InGaO3 (R-3), N on O's site, in the growth that favours it most / r2SCAN with HSE06 band edges (remark: further charges may be stable) / defect formation energy at the valence band maximum (q = +3) -1.01 eV / defect formation energy at the valence band maximum (q = +2) -0.05 eV / defect formation energy at the valence band maximum (q = +1) 1.46 eV / defect formation energy at the valence band maximum (q = 0) 2.85 eV / defect formation energy at the valence band maximum (q = -1) 5.10 eV
La2Rh6B (#225), (110) surface plane, terminated by half a plane of Rh over La2Rh2B / DFT-r2SCAN / specific surface energy 1.71 J m⁻²
Ba3In2O5F2 (#139) / DFT-r2SCAN / calculated direct gap E_g^dir 3.35 eV
BaTa2O6 (Pbam), (010) surface, ending in half a plane of Ba over O / DFT-r2SCAN / directionally averaged tensile surface stress -0.6 N/m
YSi (Pnma), (210) surface, ending in Si over Y / DFT-r2SCAN / directionally averaged tensile surface stress 1.3 N/m
La2GeI2 (#166), nitrogen dopant on a germanium site / r2SCAN+rVV10 with HSE06 band edges / donor level (+/0) above E_v 0.69 eV / donor level (+/0) below E_c 0.02 eV
GaRhO3 (R-3), (01-12) surface, ending in 2 O over Ga, from the bulk band edges / DFT-r2SCAN / electron affinity (EA) 3.69 eV
Cd2SnSiAs4 (#82), dysprosium dopant on a cadmium site, growth environment most conducive to this defect, lattice site 2c (0, 0.5, 0.25) / r2SCAN+rVV10 with HSE06 band edges / midgap formation energy 1.56 eV
beta-ZnP2 (#14), (001) surface plane, terminated by ZnP over ZnP and P, from the bulk band edges / DFT-HSE06 / electron affinity (EA) 3.62 eV
YScO3 (#73), zirconium dopant on a scandium site, growth environment most conducive to this defect, lattice site 8c (0.46, 0, 0.25) / r2SCAN with HSE06 band edges / defect formation energy at the valence band maximum (q = +1) -4.41 eV / defect formation energy at the valence band maximum (q = -1) 5.49 eV / defect formation energy at the valence band maximum (q = -2) 10.81 eV / defect formation energy at the valence band maximum (q = -3) 16.33 eV
Ba2Si (#62), (101) surface plane, terminated by BaSi over Ba / DFT-r2SCAN / specific surface energy 0.62 J m⁻²
SrWON2 (#1) / DFT-r2SCAN / energy above hull (E_hull) 0.0 meV/atom / cohesive energy 6.04 eV/atom / density 8.13 g/cm3 / formation energy with SOC -1.592 eV/atom